| crystal | theory | remark | result |
|---|---|---|---|
| CaTiO₃ (100) on cubic GeTe (110) | r2SCAN+rVV10 | - | work per unit area to separate the interface into two free surfaces 0.421 J/m^2; closest atomic contact across the interface 1.94 Å; interface dipole Δ -0.682 eV |
| Pd₃Sn (100) on Au (100), coincidence cell 2 | r2SCAN+rVV10 | - | work per unit area to separate the interface into two free surfaces 3.60 J/m^2; closest atomic contact across the interface 2.81 Å; work function difference (Pd₃Sn minus Au) -0.160 eV |
| Fd-3m ScNi2(100) on Cmcm InBr(010) | r2SCAN+rVV10 | this method failed a lab check: work of separation | work per unit area to separate the interface into two free surfaces 1.76 J/m^2 |
| LaAsTe (001) on CaS (100) | r2SCAN+rVV10 | - | work per unit area to separate the interface into two free surfaces 0.802 J/m^2; closest atomic contact across the interface 2.97 Å; interface dipole Δ 0.732 eV |
| Na (100) on Nb₄N₅ (001) | r2SCAN+rVV10 | - | work per unit area to separate the interface into two free surfaces 0.928 J/m^2; closest atomic contact across the interface 2.27 Å; work function difference (Na minus Nb₄N₅) -0.390 eV |
| ScPtSb (100) on Ca₄Al₆O₁₃ (100) | r2SCAN+rVV10 | - | work per unit area to separate the interface into two free surfaces 1.22 J/m^2; closest atomic contact across the interface 1.97 Å; interface dipole Δ 1.74 eV |
| Mg₂PN₃ (100) on LaGaO₃ (110) | r2SCAN+rVV10 | - | work per unit area to separate the interface into two free surfaces 1.72 J/m^2; closest atomic contact across the interface 1.95 Å; interface dipole Δ 0.130 eV |
| ZnSnO₃ (112̄0) on GdGaO₃ (001) | r2SCAN+rVV10 | - | work per unit area to separate the interface into two free surfaces 3.31 J/m^2; closest atomic contact across the interface 1.95 Å; interface dipole Δ 0.989 eV |
| Cu₃Au (111) on top of B₂O₃ (011̄1) | r2SCAN+rVV10 | this method failed a lab check: a work of adhesion's change between two substrates | reversible work per unit area to separate the interface into two free surfaces 0.350 J/m^2; adhesion work (no more than twice the surface energy of the metal) 0.354 J/m^2; equilibrium contact angle 141 ° |
| Cr₂AlC (0001) on Au (111) | r2SCAN+rVV10 | - | work per unit area to separate the interface into two free surfaces 4.08 J/m^2; closest atomic contact across the interface 2.76 Å; work function difference (Cr₂AlC minus Au) -0.632 eV |
| Hf₂S (0001) on Te (101̄0) | r2SCAN+rVV10 | this method failed a lab check: work of separation | work per unit area to separate the interface into two free surfaces 3.37 J/m^2 |
| ZnGa₂O₄ (110) on tetragonal BaTiO₃ (110), coincidence cell 2 | r2SCAN+rVV10 | - | work per unit area to separate the interface into two free surfaces 2.61 J/m^2; closest atomic contact across the interface 1.91 Å; interface dipole Δ 1.48 eV |
| Fm-3m LaSb(100) on P-3m1 Co2AlSi2(0001) | r2SCAN+rVV10 | - | work per unit area to separate the interface into two free surfaces 1.43 J/m^2; closest atomic contact across the interface 2.69 Å; work function difference (LaSb minus Co₂AlSi₂) -1.18 eV |
| La₂Zr₂O₇ (110) on NaCl (110) | r2SCAN+rVV10 | - | work per unit area to separate the interface into two free surfaces 0.543 J/m^2; closest atomic contact across the interface 2.29 Å; interface dipole Δ -0.270 eV |
| Ni₂B (110) on AgGaTe₂ (110) | r2SCAN+rVV10 | this method failed a lab check: work of separation | work per unit area to separate the interface into two free surfaces 2.24 J/m^2 |
| K₃P (101̄0) on MgAl₂Se₄ (0001) | r2SCAN+rVV10 | - | work per unit area to separate the interface into two free surfaces 0.179 J/m^2; closest atomic contact across the interface 3.27 Å; interface dipole Δ -1.21 eV |